Simulation summary

r2SCAN run on alpha-quartz SiO2, interstitial hydrogen atom complexed with a boron dopant on a silicon site, charge 0, C1 symmetry, local vibrational mode: the 5th highest of 7, in a phonon gap finished: modal KE fraction (O neighbour, 0.97 Å from defect H) = 0.20, modal KE fraction (O neighbour, 1.38 Å from defect B) = 0.14, normalized kinetic energy distribution (KED) weight of the Si atom contributing most to the mode out of 4 nearby = 0.14, squared amplitude of the normalised mass-weighted eigenvector on a nearby Si atom (2nd largest value among 4 such atoms) = 0.14, proportion of the vibrational mode's kinetic energy localised on the boron of the defect = 0.12, fraction of the mode's kinetic energy on an O atom 1.37 Å from the defect's B (larger fraction of 2 such atoms) = 0.06
ωB97M-V//ωB97X-D3(BJ) run on gaseous GeHMeCl2, name: dichloro(methyl)germane (remark: not checked against measurements) finished: vertical ionization energy = 11.05 eV, adiabatic ionisation potential (AIP) = 10.56 eV, EA_ad = 0.79 eV, first VDE of the corresponding monoanion = 2.84 eV
r2SCAN+rVV10//rev-vdW-DF2 run on the reaction Si3H8* → SiH3SiH2SiH2* + H* on Si-terminated C49-TiSi2(021) (axes a < c < b) (remark: the same calculation in rev-vdW-DF2 missed its lab check; an adsorbate has partly split; the barrier may be too low, as DFT didn't follow the whole path) finished: transition-state energy relative to the adsorbed reactant = 0.24 eV
r2SCAN run on diamond cubic Si (Fd-3m), interstitial hydrogen atom complexed with a substitutional zinc dopant, charge -1, Cs symmetry, atom: the defect's H, with 1 Si and 1 Zn as neighbours finished: highest local vibrational mode (LVM) frequency with only this atom allowed to move = 2193 1/cm, middle principal Einstein frequency of the atom with the rest of the lattice held fixed = 629 1/cm, Einstein-oscillator wavenumber ν̃_E for one atom vibrating along its axis of smallest force constant in an otherwise rigid lattice = 341 1/cm